First-principles data

Q: What does LDA give for a perovskite cell of 4 SrTiO₃ units with 3 of its strontium atoms replaced by barium (lowest arrangement found, (001) film at 0% biaxial strain, space group Pm, pseudocubic axes a ≤ b, single domain at 0 K and fixed strain) (remark: the same calculation in r2SCAN+rVV10 missed its lab check; for one orientation of the dopants; seems to include a switch that may be irreversible; the cell is polar, so this may be a frozen ferroelectric's response; omits the quantum motion that keeps real SrTiO3 non-polar)?
A: The effective out-of-plane k value over ±1 MV/cm is 250, the through-thickness polarization induced by a 1 MV/cm field (polarity with the weaker response) is 8.12 μC/cm2 and the energy stored per unit volume at a through-thickness field of 1 MV/cm of the stiffer polarity is 3.48 J/cm³.

Task: estimate the r²SCAN+rVV10 with PBEsol's Born charges and ε∞ result for a perovskite cell of 8 SrTiO₃ units with 4 of its strontium atoms replaced by calcium (one quasi-random cell, (110) film clamped to the lattice of SrRuO3, space group P1, pseudocubic axes a ≤ b, single domain at 0 K and fixed strain) (remark: this method missed its lab check; the perovskite cell's tilts and polarity may come from its cation order; functionals give different space groups; for one orientation of the dopants; the cell is polar, so this may be a frozen ferroelectric's response; omits the quantum motion that keeps real SrTiO3 non-polar).
Answer: effective out-of-plane k value over ±1 MV/cm 124, through-thickness polarization induced by a 1 MV/cm field (polarity with the weaker response) 8.95 μC/cm2 and energy stored per unit volume at a through-thickness field of 1 MV/cm of the stiffer polarity 4.22 J/cm³

Q: What does PBEsol give for rutile-structured TiO₂ with 1 calcium substituted for titanium and 2 interstitially incorporated hydrogen per 16 formula units (most stable configuration found, fully relaxed cell, P1 symmetry, parent rutile axes a ≤ b, monodomain response at 0 K and fixed strain) (remark: the same calculation in r2SCAN+rVV10 missed its lab check; the rutile cell can't hold a distortion that may lower it; undoped rutile TiO2 comes out much too soft)?
A: The large-signal permittivity along c over ±1 MV/cm is 190, the induced dipole moment per unit volume at 1 MV/cm along +c or −c, whichever is dielectrically stiffer is 14.86 μC/cm2, the stored energy per unit volume at 1 MV/cm applied along c in the stiffer sense is 7.04 J/cm³, the electric polarisation induced by a 1 MV/cm field in the more polarisable sense of the c axis is 18.65 μC/cm2 and the volumetric energy density stored on charging to 1 MV/cm along c with the softer bias polarity is 9.49 J/cm³.

Task: estimate the LDA result for a NaCl-type MgO–BeO superlattice with (001) orientation (4 and 2 cation planes in turn, stress-free, space group Pmn21, pseudocubic axes a ≤ b, single domain at 0 K and fixed strain) (remark: not checked against measurements; the rock-salt cell is probably only metastable; r2SCAN+rVV10 misses the rise in permittivity seen in real (Be,Mg)O films).
Answer: effective dielectric permittivity across the layers for a field swing of ±1 MV/cm 11.3, electric-field-induced polarisation along the stacking direction at 1 MV/cm 0.91 μC/cm2 and energy-storage density W at E = 1 MV/cm (E ⊥ layers) 0.45 J/cm³

Task: estimate the LDA result for LaScO₃ crystallized in a perovskite lattice (single-domain (110) film, +2% biaxial epitaxial strain, Pnma, apc ≤ bpc, at 0 K and constant strain) (remark: not checked against measurements).
Answer: effective out-of-plane k value over ±1 MV/cm 31.5, through-thickness polarization induced by a 1 MV/cm field 2.70 μC/cm2 and energy-storage density W at 1 MV/cm normal to the film 1.35 J/cm³

Q: What does PBEsol give for anatase TiO₂:S (1 S_O per 8 f.u.) (stress-free, space group P1, the ideal anatase cell's axes a ≤ b, single domain at 0 K and fixed strain) (remark: the same calculation in r2SCAN+rVV10 missed its lab check; functionals give different space groups; the cell is polar, so this may be a frozen ferroelectric's response)?
A: The b-axis large-signal dielectric constant κ for a ±1 MV/cm field swing is 82.3, the change in b-axis polarization from 0 to 1 MV/cm, for the stiffer sign of the field is 6.95 μC/cm2, the ESD at 1 MV/cm along b (stiffer bias polarity) is 3.32 J/cm³, the field-induced polarization at 1 MV/cm along b in the softer sense is 7.44 μC/cm2 and the energy-storage density W at E = 1 MV/cm (E ∥ b, softer polarity) is 3.66 J/cm³.

Task: estimate the PBEsol result for a rutile-type TiO₂–ZrO₂ superlattice with (110) interfaces (2 cation layers alternating with 1, unstressed P-1 phase, parent rutile axes with a ≤ b, single-domain state at 0 K, strain held fixed) (remark: the same calculation in r2SCAN+rVV10 missed its lab check; the rutile cell can't hold a distortion that may lower it; undoped rutile TiO2 comes out much too soft).
Answer: effective dielectric permittivity across the layers for a field swing of ±1 MV/cm 80.5, electric-field-induced polarisation along the stacking direction at 1 MV/cm 7.04 μC/cm2 and energy-storage density W at E = 1 MV/cm (E ⊥ layers) 3.48 J/cm³

Task: estimate the PBEsol result for rs-MgO (16-f.u. supercell, 1 Mg replaced with Be) ((001) film clamped to the lattice of TiN, space group Cm, pseudocubic axes a ≤ b, single domain at 0 K and fixed strain) (remark: not checked against measurements; r2SCAN+rVV10 misses the rise in permittivity seen in real (Be,Mg)O films).
Answer: effective out-of-plane k value over ±1 MV/cm 10.3, through-thickness polarization induced by a 1 MV/cm field (polarity with the weaker response) 0.82 μC/cm2 and energy stored per unit volume at a through-thickness field of 1 MV/cm of the stiffer polarity 0.41 J/cm³

Q: What does PBEsol give for the anatase polymorph of TiO₂ with 1 N and 1 F incorporated substitutionally at O sites for every 8 formula units (lowest arrangement found, stress-free, space group Cmm2, the ideal anatase cell's axes a ≤ b, single domain at 0 K and fixed strain) (remark: the same calculation in r2SCAN+rVV10 missed its lab check)?
A: The b-axis large-signal dielectric constant κ for a ±1 MV/cm field swing is 68.0, the field-induced polarization along b at 1 MV/cm is 5.93 μC/cm2 and the volumetric capacitive energy density at 1 MV cm⁻¹ along b is 2.91 J/cm³.

Q: What does r²SCAN+rVV10 with PBEsol's Born charges and ε∞ give for perovskite SrHfO3 with 1 Mg for Hf and 2 Ta for Hf in 8 formula units (lowest arrangement found, stress-free, space group P-1, pseudocubic axes a ≤ b ≤ c, single domain at 0 K and fixed strain) (remark: not checked against measurements)?
A: The a-axis relative permittivity between −1 and +1 MV/cm is 31.9, the ΔPa at E = 1 MV/cm is 2.73 μC/cm2 and the volumetric energy density on charging to 1 MV cm⁻¹ along a is 1.37 J/cm³.

Q: What does r²SCAN+rVV10 with PBEsol's Born charges and ε∞ give for Ba/F co-substituted rutile TiO₂ (1 Ti-site Ba and 2 O-site F per 16 f.u.) (most stable configuration found, fully relaxed cell, P1 symmetry, parent rutile axes a ≤ b, monodomain response at 0 K and fixed strain) (remark: this method missed its lab check; the rutile cell is partly reconstructed; the rutile cell can't hold a distortion that may lower it; undoped rutile TiO2 comes out much too soft)?
A: The large-signal permittivity along c over ±1 MV/cm is 179, the induced dipole moment per unit volume at 1 MV/cm along +c or −c, whichever is dielectrically stiffer is 15.42 μC/cm2, the stored energy per unit volume at 1 MV/cm applied along c in the stiffer sense is 7.36 J/cm³, the electric polarisation induced by a 1 MV/cm field in the more polarisable sense of the c axis is 16.08 μC/cm2 and the volumetric energy density stored on charging to 1 MV/cm along c with the softer bias polarity is 8.03 J/cm³.

Task: estimate the r²SCAN+rVV10 with PBEsol's Born charges and ε∞ result for TiO₂ (anatase, 8 f.u.) with Dy on 1 of the Ti sites and 1 H in interstitial positions (lowest-energy configuration found, relaxed to zero stress, space group P1, parent anatase axes with a ≤ b, single domain at 0 K and constant strain) (remark: this method missed its lab check; the cell is polar, so this may be a frozen ferroelectric's response).
Answer: b-axis large-signal dielectric constant κ for a ±1 MV/cm field swing 67.0, change in b-axis polarization from 0 to 1 MV/cm, for the stiffer sign of the field 5.50 μC/cm2, ESD at 1 MV/cm along b (stiffer bias polarity) 2.43 J/cm³, field-induced polarization at 1 MV/cm along b in the softer sense 6.19 μC/cm2 and energy-storage density W at E = 1 MV/cm (E ∥ b, softer polarity) 2.74 J/cm³